Relaxed structures from a DFT study of Hf on Ge's site next to a vacancy of O in GeO2 (P3121)

They can include metastable forms and reference structures, such as a clean host or a free molecule. Learned potentials proposed many of the starting structures, and made any amorphous part.

A periodic cell (Ge41HfO83, charge +2), relaxed in HSE06:
125
Lattice="-2.533 4.3873 -11.3955 12.6649 -4.3873 0 -10.1319 -8.7745 0" pbc="T T T"
Ge -3.718 -6.369 -11.371
Ge -3.713 2.462 -11.319
O 3.172 -0.511 -10.952
O -9.433 -4.891 -10.943
O -4.27 -4.774 -10.949
O 0.79 -4.806 -10.852
O -1.744 -0.393 -10.855
O -6.871 -0.344 -10.898
O 8.386 -0.381 -10.758
O -1.298 -3.094 -10.143
O -6.162 -2.865 -10.069
O -3.847 -7.426 -9.992
O 1.356 -7.396 -9.998
O 3.77 -3.082 -10.022
O -3.732 1.388 -9.95
O 1.43 1.447 -9.899
Ge -10.348 -4.364 -9.558
Ge -5.199 -4.227 -9.584
Ge 4.83 -4.363 -9.489
Ge -0.253 -4.35 -9.534
Ge 2.287 -0.135 -9.53
Ge -2.71 0.07 -9.479
Ge 7.327 0.072 -9.44
O -6.305 -5.434 -9.076
O -1.242 -5.674 -8.986
O 3.87 -5.726 -8.963
O 1.18 -1.348 -8.999
O -3.752 -1.208 -8.959
O 6.35 -1.271 -8.932
O -1.235 3.16 -8.919
O -9.108 -4.074 -8.307
O -4.193 -3.867 -8.216
O -1.638 0.499 -8.158
O 3.142 0.55 -8.192
Hf -7.612 -6.373 -8.084
O 0.698 -3.916 -8.133
O 5.825 -3.905 -8.14
O -1.91 -8.197 -8.022
Ge 4.022 -6.861 -7.654
Ge -1.122 -6.714 -7.603
Ge 1.358 -2.402 -7.603
Ge 6.45 -2.377 -7.59
Ge -3.641 -2.334 -7.636
Ge -1.143 2.051 -7.58
O 0.509 -7.058 -7.095
O -7.026 -2.709 -7.09
O 3.011 -2.599 -7.108
O 8.091 -2.632 -7.055
O -1.99 -2.528 -7.134
O -9.578 -6.784 -7.037
O 3.067 -6.363 -6.285
O -7.265 -6.054 -6.187
O -1.859 -5.895 -6.237
O -4.527 -1.768 -6.246
O 5.548 -1.765 -6.229
O 10.645 -1.817 -6.187
O 0.518 -1.739 -6.225
Ge 1.426 -6.464 -5.74
Ge 8.993 -2.07 -5.682
Ge -6.159 -2.041 -5.724
Ge -1.136 -1.954 -5.741
Ge 3.904 -2.012 -5.722
Ge -8.787 -6.335 -5.425
O 0.913 -4.88 -5.186
O 5.83 -4.916 -5.208
O -1.685 -9.294 -5.118
O -1.727 -0.457 -5.109
O 3.27 -0.499 -5.143
O 3.174 -9.221 -4.992
Ge -2.765 -5.973 -4.796
O -3.959 -4.748 -4.84
O -1.248 -3.159 -4.468
O -6.257 -3.154 -4.389
O 3.817 -3.138 -4.389
O 1.171 -7.462 -4.33
O -3.512 -7.43 -4.272
O 8.87 -3.153 -4.327
O -8.936 -7.581 -4.249
Ge -0.138 -4.355 -3.923
Ge 4.847 -4.433 -3.855
Ge -2.657 -8.869 -3.753
Ge 9.913 -4.423 -3.76
Ge 2.305 -0.079 -3.767
Ge 2.15 -8.739 -3.668
Ge -5.244 -4.366 -3.697
O -1.358 -5.705 -3.498
O -6.27 -5.712 -3.294
O 3.818 -5.721 -3.296
O 1.17 -10.073 -3.166
O 8.911 -5.746 -3.245
O 1.315 -1.407 -3.234
O 6.361 -1.299 -3.238
O 5.849 -3.966 -2.503
O -6.832 -8.336 -2.435
O -1.64 -8.344 -2.427
O 0.624 -3.972 -2.424
O 10.886 -3.955 -2.393
O 3.146 -8.266 -2.329
O -4.39 -3.893 -2.256
Ge -6.23 -6.787 -1.918
Ge -1.173 -6.764 -1.935
Ge 3.883 -6.753 -1.895
Ge 6.439 -2.447 -1.918
Ge 1.342 -11.193 -1.834
Ge 1.302 -2.456 -1.849
Ge -3.713 -2.351 -1.812
O 0.479 -6.808 -1.466
O 5.513 -7.075 -1.381
O -4.591 -6.99 -1.365
O 2.993 -11.399 -1.323
O 2.905 -2.829 -1.261
O -2.087 -2.582 -1.256
O 8.061 -2.63 -1.337
O -2.105 -5.95 -0.74
O -7.125 -6.132 -0.577
O 3.011 -6.057 -0.552
O 5.476 -1.819 -0.607
O 0.469 -10.577 -0.468
O 8.022 -6.057 -0.511
O 0.447 -1.737 -0.523
Ge -3.7 -6.238 -0.071
Ge 3.859 -2.038 -0.055
Ge 3.913 -10.727 -0.007
Ge 6.4 -6.435 -0.027
Ge 1.376 -6.311 -0.031

A periodic cell (Ge41HfO83), relaxed in HSE06:
125
Lattice="-2.533 4.3873 -11.3955 12.6649 -4.3873 0 -10.1319 -8.7745 0" pbc="T T T"
Ge -3.733 -6.331 -11.386
Ge -6.232 -1.986 -11.39
Ge -1.15 -2.016 -11.388
Ge 1.398 2.381 -11.393
O -9.395 -4.87 -10.881
O 0.749 -4.871 -10.858
O -4.322 -4.779 -10.87
O 3.289 -0.47 -10.88
O -6.839 -0.449 -10.859
O -1.76 -0.487 -10.833
O 8.3 -0.27 -10.712
O 3.807 -3.079 -10.051
O -3.829 1.159 -10.129
O 1.276 -7.493 -10.039
O -3.906 -7.35 -9.974
O -1.234 -3.093 -10.021
O -6.306 -3.046 -10.008
O 1.303 1.303 -10.033
Ge -10.355 -4.394 -9.506
Ge -5.295 -4.359 -9.482
Ge -0.209 -4.388 -9.487
Ge 4.835 -4.364 -9.505
Ge -2.776 -0.06 -9.481
Ge 2.333 0 -9.508
Ge 7.258 0.157 -9.388
O -6.332 -5.651 -8.957
O -1.258 3.08 -8.982
O -1.242 -5.667 -8.921
O 3.829 -5.67 -8.946
O -3.757 -1.378 -8.933
O 1.296 -1.277 -8.944
O 6.318 -1.237 -8.936
O -9.35 -3.928 -8.164
O 5.855 -3.892 -8.171
O 3.336 0.48 -8.164
O -4.298 -3.957 -8.109
O 0.802 -3.92 -8.148
O -1.813 0.473 -8.133
O -1.9 -8.219 -8.01
Ge -6.22 -6.751 -7.608
Ge 3.93 -6.783 -7.611
Ge 1.393 -2.379 -7.6
Ge 6.451 -2.362 -7.608
Ge -1.175 2.002 -7.61
Ge -1.177 -6.715 -7.533
Ge -3.683 -2.431 -7.548
O -7.109 -2.636 -7.052
O 3.026 -2.612 -7.051
O 8.095 -2.586 -7.086
O 0.46 1.758 -7.075
O -4.589 -6.972 -7.042
O 0.456 -7.048 -7.043
O -2.055 -2.666 -6.985
O 0.476 -10.517 -6.252
O -7.141 -6.14 -6.262
O 0.481 -1.758 -6.252
O 3.018 -6.189 -6.249
O -2.06 -6.055 -6.186
O -4.594 -1.765 -6.224
O 5.578 -1.783 -6.221
Ge -8.771 -6.392 -5.72
Ge 1.39 -6.432 -5.708
Ge 6.438 -6.399 -5.679
Ge -3.703 -6.34 -5.677
Ge -1.136 -1.998 -5.663
Ge 3.936 -1.993 -5.701
Ge 8.977 -1.992 -5.701
O 3.267 -9.26 -5.158
O 0.764 -4.886 -5.212
O 5.819 -4.856 -5.167
O 3.393 -0.419 -5.199
O -1.755 -9.235 -5.139
O -4.325 -4.816 -5.138
O -1.741 -0.463 -5.121
O -8.835 -7.496 -4.373
O 8.886 -3.094 -4.355
O -3.778 -7.457 -4.341
O 1.28 -7.494 -4.332
O -6.343 -3.092 -4.323
O -1.17 -3.067 -4.278
O 3.825 -3.083 -4.342
Ge 2.373 0.018 -3.858
Ge -2.763 -8.76 -3.801
Ge 2.296 -8.799 -3.787
Ge -0.172 -4.421 -3.827
Ge 4.846 -4.386 -3.801
Ge 9.866 -4.419 -3.795
Ge -5.278 -4.346 -3.748
O 1.426 -1.367 -3.409
O 3.816 -5.675 -3.253
O 8.863 -5.723 -3.278
O 6.339 -1.276 -3.26
O 1.269 -10.095 -3.241
O -6.303 -5.665 -3.241
O -1.225 -5.668 -3.237
O -6.831 -8.298 -2.459
O 0.873 -3.978 -2.503
O 5.841 -3.908 -2.453
O -1.779 -8.298 -2.438
O 3.291 -8.316 -2.444
O 10.845 -3.955 -2.399
O -4.268 -3.912 -2.416
Ge 1.49 -2.42 -2.032
Ge 1.332 -11.179 -1.878
Ge -6.224 -6.766 -1.899
Ge -1.16 -6.773 -1.888
Ge 3.912 -6.78 -1.906
Ge -3.494 -2.41 -1.863
Ge 6.439 -2.372 -1.908
O 5.536 -7.032 -1.361
O 3.067 -2.662 -1.364
O 8.073 -2.592 -1.358
O 2.965 -11.434 -1.338
O -4.604 -7.032 -1.328
O 0.463 -7.036 -1.331
O 0.396 -1.761 -0.859
O 3.006 -6.158 -0.552
O -2.073 -6.104 -0.561
O 8.089 -6.149 -0.559
O -4.574 -10.518 -0.541
O 0.446 -10.532 -0.521
O -7.146 -6.166 -0.547
Hf -1.353 -1.924 -0.13
Ge 3.888 -10.793 -0.005
Ge 6.468 -6.385 -0.032

A periodic cell (Ge41HfO83, charge +2), relaxed in DD-r2SCAN (33.9% exact exchange):
125
Lattice="-2.4979 4.3265 -11.2657 12.4895 -4.3265 0 -9.9916 -8.653 0" pbc="T T T"
Ge -3.64 -6.261 -11.257
Ge -3.645 2.435 -11.204
O -9.295 -4.815 -10.838
O -4.183 -4.677 -10.849
O 3.139 -0.487 -10.843
O -6.777 -0.313 -10.792
O 0.786 -4.729 -10.739
O -1.71 -0.367 -10.746
O 8.263 -0.365 -10.665
O -1.275 -3.033 -10.028
O -6.06 -2.795 -9.964
O -3.793 -7.306 -9.891
O 1.347 -7.289 -9.883
O 3.711 -3.027 -9.91
O -3.679 1.381 -9.84
O 1.41 1.435 -9.791
Ge -10.2 -4.314 -9.459
Ge -5.115 -4.154 -9.497
Ge -0.253 -4.29 -9.432
Ge 4.753 -4.305 -9.392
Ge 2.26 -0.128 -9.431
Ge -2.671 0.072 -9.378
Ge 7.214 0.065 -9.355
O -6.216 -5.361 -9.038
O 3.819 -5.672 -8.883
O -1.226 -5.609 -8.9
O 1.173 -1.341 -8.91
O 6.262 -1.277 -8.855
O -3.69 -1.21 -8.876
O -1.202 3.093 -8.82
O -8.96 -4.051 -8.219
O 5.743 -3.872 -8.052
O -4.129 -3.828 -8.126
O -1.616 0.475 -8.057
O 3.107 0.537 -8.098
Hf -7.493 -6.266 -7.99
O 0.693 -3.876 -8.043
O -1.88 -8.109 -7.949
Ge 3.989 -6.787 -7.582
Ge -3.566 -2.315 -7.558
Ge -1.097 -6.643 -7.533
Ge 1.361 -2.381 -7.526
Ge 6.38 -2.363 -7.518
Ge -1.11 2.007 -7.484
O -1.928 -2.498 -7.066
O 0.522 -6.969 -7.032
O -6.894 -2.674 -7.03
O 3 -2.57 -7.039
O 8.006 -2.605 -6.991
O -9.426 -6.704 -6.943
O 3.048 -6.289 -6.225
O -1.815 -5.837 -6.172
O -4.432 -1.742 -6.178
O 0.544 -1.709 -6.159
O 5.502 -1.744 -6.164
O -7.138 -5.932 -6.104
O 10.517 -1.787 -6.109
Ge 1.42 -6.369 -5.688
Ge -6.053 -2 -5.672
Ge 3.872 -1.972 -5.665
Ge -1.097 -1.911 -5.684
Ge 8.877 -2.031 -5.622
Ge -8.646 -6.229 -5.355
O 5.748 -4.834 -5.172
O -1.672 -9.149 -5.081
O 0.907 -4.8 -5.147
O 3.226 -0.481 -5.098
O -1.704 -0.433 -5.069
O 3.118 -9.076 -4.945
Ge -2.728 -5.877 -4.754
O -3.91 -4.662 -4.804
O -1.219 -3.099 -4.418
O 1.142 -7.342 -4.283
O -6.176 -3.089 -4.34
O 3.771 -3.078 -4.337
O 8.74 -3.098 -4.276
O -8.801 -7.458 -4.188
O -3.481 -7.311 -4.227
Ge -0.127 -4.294 -3.886
Ge 4.778 -4.375 -3.822
Ge -2.64 -8.742 -3.728
Ge 9.768 -4.365 -3.726
Ge -5.188 -4.31 -3.67
Ge 2.272 -0.085 -3.728
Ge 2.101 -8.616 -3.63
O -1.337 -5.625 -3.474
O 3.764 -5.659 -3.276
O -6.194 -5.649 -3.269
O -3.701 -1.362 -3.225
O 1.296 -1.406 -3.206
O 6.27 -1.302 -3.22
O 1.151 -9.957 -3.142
O 5.78 -3.936 -2.481
O -6.724 -8.246 -2.406
O -1.625 -8.228 -2.418
O 0.628 -3.94 -2.397
O 10.74 -3.924 -2.369
O 3.097 -8.167 -2.303
O -4.323 -3.867 -2.242
Ge -6.123 -6.712 -1.903
Ge -1.136 -6.671 -1.93
Ge 3.845 -6.675 -1.883
Ge 6.377 -2.433 -1.91
Ge 1.348 -11.06 -1.821
Ge 1.307 -2.442 -1.83
Ge -3.643 -2.343 -1.805
O 0.5 -6.722 -1.461
O 5.464 -6.981 -1.382
O -4.493 -6.886 -1.371
O 2.986 -11.248 -1.319
O 2.901 -2.794 -1.264
O -2.028 -2.559 -1.264
O 7.991 -2.586 -1.347
O -2.042 -5.85 -0.743
O -6.993 -6.055 -0.567
O 5.44 -1.803 -0.604
O 0.502 -10.432 -0.463
O 3 -5.974 -0.548
O 7.94 -5.982 -0.512
O 0.472 -1.719 -0.515
Ge -3.625 -6.122 -0.088
Ge 3.836 -2.004 -0.065
Ge 3.882 -10.571 -0.01
Ge 6.329 -6.335 -0.037
Ge 1.376 -6.21 -0.04

A periodic cell (Ge41HfO83), relaxed in DD-r2SCAN (33.9% exact exchange):
125
Lattice="-2.4979 4.3265 -11.2657 12.4895 -4.3265 0 -9.9916 -8.653 0" pbc="T T T"
Ge -3.679 -6.231 -11.254
Ge -1.13 -1.974 -11.259
O -9.274 -4.794 -10.765
O -4.277 -4.697 -10.754
O 3.244 -0.449 -10.77
O 0.726 -4.791 -10.744
O -1.754 -0.462 -10.724
O -6.759 -0.431 -10.747
O 8.179 -0.218 -10.595
O -3.805 1.169 -9.998
O 1.252 -7.374 -9.916
O -6.238 -2.992 -9.891
O -1.228 -3.034 -9.9
O 3.748 -3.02 -9.935
O 1.275 1.29 -9.918
O -3.869 -7.228 -9.847
Ge -10.227 -4.339 -9.399
Ge -5.243 -4.298 -9.375
Ge -0.225 -4.33 -9.381
Ge 4.751 -4.306 -9.399
Ge -2.764 -0.053 -9.381
Ge 2.29 -0.007 -9.407
Ge 7.14 0.162 -9.275
O -6.26 -5.587 -8.859
O 3.763 -5.607 -8.851
O 1.275 -1.285 -8.857
O -1.253 3.02 -8.885
O -1.237 -5.608 -8.827
O -3.721 -1.373 -8.844
O 6.227 -1.236 -8.844
O -9.226 -3.895 -8.067
O 5.766 -3.856 -8.074
O 3.285 0.453 -8.071
O -4.247 -3.918 -8.014
O 0.78 -3.887 -8.05
O -1.799 0.445 -8.04
O -1.885 -8.121 -7.903
Ge -6.126 -6.675 -7.524
Ge 3.886 -6.707 -7.528
Ge -3.623 -2.41 -7.468
Ge 1.384 -2.366 -7.518
Ge 6.374 -2.346 -7.525
Ge -1.153 1.953 -7.525
Ge -1.151 -6.637 -7.444
O 0.471 -6.952 -6.968
O -4.507 -6.879 -6.971
O -6.987 -2.602 -6.987
O 3.005 -2.585 -6.981
O 8.002 -2.559 -7.008
O 0.471 1.726 -7.005
O -2.007 -2.628 -6.92
O 0.49 -10.382 -6.171
O -7.025 -6.063 -6.183
O 3.001 -6.112 -6.17
O 0.495 -1.735 -6.179
O -2.013 -5.969 -6.107
O 5.52 -1.757 -6.149
O -4.509 -1.742 -6.148
Ge -8.644 -6.298 -5.657
Ge 1.384 -6.336 -5.64
Ge 6.358 -6.3 -5.621
Ge -3.644 -6.242 -5.614
Ge -1.109 -1.962 -5.603
Ge 3.892 -1.959 -5.639
Ge 8.862 -1.96 -5.632
O 0.758 -4.807 -5.153
O -1.735 -9.099 -5.082
O 3.212 -9.124 -5.105
O 5.73 -4.777 -5.118
O -4.276 -4.737 -5.086
O -1.723 -0.449 -5.063
O 3.332 -0.406 -5.148
O -8.728 -7.386 -4.318
O 1.252 -7.384 -4.275
O -3.735 -7.345 -4.287
O -6.272 -3.038 -4.274
O 3.764 -3.03 -4.289
O 8.754 -3.046 -4.294
O -1.166 -3.022 -4.233
Ge -2.742 -8.646 -3.757
Ge -0.187 -4.369 -3.785
Ge 4.762 -4.332 -3.759
Ge 2.318 0.006 -3.816
Ge 2.246 -8.688 -3.742
Ge 9.712 -4.37 -3.748
Ge -5.232 -4.293 -3.71
O 1.388 -1.372 -3.377
O 8.726 -5.674 -3.251
O 1.24 -9.984 -3.212
O -6.234 -5.611 -3.218
O -1.219 -5.618 -3.213
O 3.75 -5.618 -3.225
O 6.24 -1.283 -3.231
O 0.835 -3.942 -2.459
O -6.749 -8.209 -2.427
O -1.768 -8.207 -2.4
O 3.235 -8.224 -2.408
O -4.233 -3.885 -2.381
O 5.753 -3.88 -2.42
O 10.682 -3.931 -2.355
Ge 1.475 -2.406 -2.004
Ge 1.314 -11.046 -1.852
Ge -6.135 -6.694 -1.882
Ge -1.139 -6.699 -1.867
Ge 3.863 -6.705 -1.885
Ge -3.437 -2.409 -1.853
Ge 6.357 -2.362 -1.887
O 5.478 -6.938 -1.357
O 3.047 -2.632 -1.363
O 2.935 -11.285 -1.326
O -4.525 -6.94 -1.326
O 0.472 -6.944 -1.322
O 7.978 -2.566 -1.346
O 0.429 -1.73 -0.821
O 8.005 -6.069 -0.553
O -4.492 -10.378 -0.529
O 0.45 -10.381 -0.511
O -7.033 -6.085 -0.539
O 2.98 -6.075 -0.54
O -2.03 -6.022 -0.55
Hf -1.334 -1.868 -0.137
Ge 3.838 -10.634 -0.005
Ge -3.645 -6.276 0.001
Ge 6.392 -6.287 -0.039
Ge 3.883 -1.971 -0.001

A periodic cell (Ge41HfO83, charge +2), relaxed in r2SCAN:
125
Lattice="-2.4937 4.3191 -11.3492 12.4683 -4.3191 0 -9.9746 -8.6383 0" pbc="T T T"
Ge -3.623 -6.229 -11.346
Ge -3.632 2.437 -11.297
O -4.165 -4.616 -10.954
O 3.143 -0.454 -10.953
O -9.269 -4.765 -10.933
O -6.766 -0.275 -10.89
O 0.795 -4.683 -10.834
O -1.705 -0.338 -10.845
O 8.253 -0.326 -10.773
O -1.311 -3.021 -10.064
O -3.815 -7.266 -9.95
O 3.677 -2.999 -9.965
O -6.104 -2.782 -10.006
O 1.302 -7.267 -9.93
O -3.719 1.388 -9.904
O 1.386 1.434 -9.846
Ge -5.107 -4.141 -9.564
Ge -10.194 -4.312 -9.524
Ge -0.256 -4.291 -9.493
Ge 4.736 -4.296 -9.459
Ge 2.256 -0.151 -9.506
Ge -2.683 0.067 -9.452
Ge 7.19 0.066 -9.433
O -6.193 -5.387 -9.113
O 3.767 -5.673 -8.968
O -1.25 -5.634 -8.99
O 1.142 -1.375 -8.998
O 6.208 -1.291 -8.955
O -3.724 -1.231 -8.966
O -1.242 3.061 -8.912
O -8.947 -4.075 -8.254
O -4.119 -3.861 -8.157
O 0.698 -3.923 -8.069
O 5.736 -3.904 -8.086
O -1.63 0.432 -8.089
O 3.116 0.497 -8.147
O -1.891 -8.139 -7.982
Hf -7.471 -6.279 -8.041
Ge 3.985 -6.774 -7.633
Ge -1.093 -6.65 -7.586
Ge 1.366 -2.394 -7.575
Ge 6.371 -2.36 -7.58
Ge -3.555 -2.317 -7.608
Ge -1.117 1.992 -7.535
O 0.548 -6.989 -7.091
O -6.848 -2.675 -7.104
O 3.031 -2.593 -7.106
O 8.025 -2.615 -7.074
O -1.891 -2.51 -7.134
O 0.577 1.915 -6.994
O 3.078 -6.238 -6.239
O -1.806 -5.792 -6.227
O -4.391 -1.715 -6.194
O 0.578 -1.683 -6.182
O 5.528 -1.711 -6.19
O 0.547 -10.387 -6.132
O -7.091 -5.923 -6.15
Ge 1.422 -6.341 -5.724
Ge -6.04 -1.978 -5.71
Ge 3.873 -1.956 -5.702
Ge 8.857 -2.011 -5.667
Ge -1.089 -1.888 -5.723
Ge -8.619 -6.208 -5.389
O 5.741 -4.774 -5.227
O 0.912 -4.739 -5.208
O 3.222 -0.432 -5.162
O -1.679 -9.086 -5.146
O -1.697 -0.374 -5.135
O 3.125 -9.013 -5.015
O -3.938 -4.628 -4.896
Ge -2.75 -5.866 -4.805
O -1.248 -3.056 -4.412
O -3.548 -7.297 -4.266
O 1.113 -7.301 -4.289
O -6.22 -3.061 -4.349
O 8.681 -3.068 -4.288
O 3.736 -3.042 -4.332
O -8.817 -7.424 -4.184
Ge -0.13 -4.27 -3.907
Ge -2.667 -8.731 -3.765
Ge 4.761 -4.363 -3.84
Ge 9.741 -4.347 -3.759
Ge 2.263 -0.086 -3.754
Ge 2.096 -8.598 -3.663
Ge -5.202 -4.301 -3.704
O -1.353 -5.617 -3.494
O -6.231 -5.653 -3.308
O 3.72 -5.665 -3.317
O -3.726 -1.375 -3.286
O 1.259 -1.421 -3.255
O 6.209 -1.325 -3.272
O 1.126 -9.962 -3.203
O 5.773 -3.973 -2.463
O -6.702 -8.278 -2.399
O -1.643 -8.25 -2.42
O 0.641 -3.971 -2.388
O 10.72 -3.951 -2.365
O 3.104 -8.201 -2.302
O -4.3 -3.901 -2.259
Ge -6.109 -6.711 -1.912
Ge -1.139 -6.676 -1.931
Ge 3.845 -6.677 -1.897
Ge 6.372 -2.436 -1.92
Ge 1.355 -11.044 -1.84
Ge 1.318 -2.441 -1.84
Ge -3.621 -2.348 -1.837
O 0.524 -6.762 -1.482
O 3.017 -11.254 -1.351
O 5.491 -6.996 -1.421
O -4.447 -6.893 -1.409
O 8.019 -2.589 -1.388
O 2.943 -2.803 -1.299
O -1.977 -2.572 -1.317
O -2 -5.828 -0.698
O 5.477 -1.77 -0.575
O 0.541 -10.376 -0.455
O -6.942 -6.033 -0.536
O 3.022 -5.961 -0.528
O 7.969 -5.954 -0.508
O 0.513 -1.694 -0.49
Ge -3.62 -6.11 -0.081
Ge 3.844 -1.989 -0.059
Ge 3.88 -10.551 -0.005
Ge 6.334 -6.322 -0.047
Ge 1.373 -6.208 -0.032

A periodic cell (Ge41HfO83), relaxed in r2SCAN:
125
Lattice="-2.4937 4.3191 -11.3492 12.4683 -4.3191 0 -9.9746 -8.6383 0" pbc="T T T"
Ge -3.668 -6.211 -11.336
Ge -1.116 -1.958 -11.342
O -9.267 -4.747 -10.867
O -4.273 -4.649 -10.856
O -6.75 -0.396 -10.853
O 3.263 -0.404 -10.875
O 0.728 -4.739 -10.849
O -1.742 -0.416 -10.828
O 8.178 -0.17 -10.674
O -3.833 1.189 -10.071
O 1.215 -7.335 -9.959
O -1.261 -3.008 -9.951
O 3.719 -2.988 -9.986
O 1.241 1.299 -9.97
O -3.897 -7.192 -9.896
O -6.272 -2.974 -9.948
Ge -10.224 -4.329 -9.464
Ge -0.233 -4.322 -9.451
Ge 4.737 -4.298 -9.468
Ge -2.771 -0.047 -9.46
Ge 2.286 -0.013 -9.484
Ge -5.249 -4.291 -9.444
Ge 7.123 0.174 -9.331
O 1.245 -1.308 -8.956
O -1.29 2.996 -8.973
O -6.292 -5.592 -8.942
O -1.266 -5.621 -8.916
O 3.714 -5.609 -8.939
O -3.755 -1.384 -8.946
O 6.188 -1.246 -8.93
O -9.212 -3.927 -8.098
O -4.238 -3.946 -8.057
O 0.778 -3.922 -8.083
O 5.765 -3.89 -8.111
O -1.802 0.405 -8.077
O 3.28 0.408 -8.105
O -1.872 -8.145 -7.929
Ge -6.114 -6.674 -7.578
Ge 3.884 -6.7 -7.585
Ge 1.389 -2.37 -7.577
Ge 6.368 -2.347 -7.579
Ge -1.148 1.941 -7.58
Ge -1.135 -6.629 -7.495
Ge -3.612 -2.406 -7.535
O -6.937 -2.612 -7.074
O 3.037 -2.607 -7.058
O 8.024 -2.571 -7.081
O 0.504 1.702 -7.082
O 0.512 -6.954 -7.034
O -4.467 -6.898 -7.046
O -1.967 -2.634 -7.01
O 0.526 -10.346 -6.189
O 3.04 -6.077 -6.184
O -6.979 -6.036 -6.199
O -4.465 -1.712 -6.178
O 0.531 -1.706 -6.206
O 5.543 -1.731 -6.17
O -1.976 -5.934 -6.131
Ge -8.627 -6.281 -5.697
Ge 1.398 -6.314 -5.67
Ge 6.354 -6.281 -5.669
Ge -3.634 -6.228 -5.658
Ge 3.888 -1.95 -5.679
Ge -1.103 -1.947 -5.652
Ge 8.853 -1.948 -5.669
O 3.211 -9.067 -5.164
O 0.772 -4.755 -5.2
O -4.279 -4.695 -5.159
O 5.726 -4.729 -5.181
O 3.316 -0.374 -5.204
O -1.723 -9.04 -5.138
O -1.714 -0.405 -5.123
O -8.757 -7.356 -4.323
O 1.225 -7.351 -4.273
O -3.764 -7.314 -4.292
O -6.307 -3.021 -4.297
O -1.208 -3.004 -4.253
O 3.724 -3.011 -4.296
O 8.702 -3.022 -4.297
Ge 2.243 -8.674 -3.762
Ge -2.744 -8.63 -3.781
Ge -0.203 -4.362 -3.812
Ge 9.682 -4.369 -3.777
Ge -5.247 -4.296 -3.75
Ge 4.749 -4.329 -3.788
Ge 2.293 0.003 -3.839
O 1.331 -1.384 -3.413
O 1.209 -9.988 -3.257
O 8.671 -5.691 -3.307
O -6.273 -5.632 -3.275
O -1.257 -5.634 -3.267
O 3.711 -5.63 -3.268
O 6.196 -1.301 -3.278
O 3.246 -8.254 -2.395
O -6.745 -8.242 -2.417
O -1.761 -8.235 -2.388
O 0.799 -3.962 -2.435
O -4.242 -3.932 -2.386
O 5.748 -3.917 -2.414
O 10.659 -3.97 -2.343
Ge 1.455 -2.402 -2.004
Ge 1.316 -11.039 -1.863
Ge -6.124 -6.695 -1.899
Ge -1.13 -6.696 -1.88
Ge 3.877 -6.703 -1.893
Ge -3.402 -2.442 -1.901
Ge 6.349 -2.367 -1.9
O 2.964 -11.292 -1.356
O -4.484 -6.954 -1.368
O 0.511 -6.949 -1.357
O 5.524 -6.937 -1.393
O 3.056 -2.653 -1.385
O 7.995 -2.587 -1.373
O 0.421 -1.698 -0.797
O -4.46 -10.337 -0.515
O 0.482 -10.335 -0.495
O -6.985 -6.054 -0.519
O 8.064 -6.057 -0.535
O -1.995 -5.986 -0.534
O 3.02 -6.044 -0.516
Hf -1.361 -1.841 -0.14
Ge 3.838 -10.607 -0.003
Ge -3.637 -6.261 -0.005
Ge 6.418 -6.264 -0.041
Ge 3.874 -1.962 0
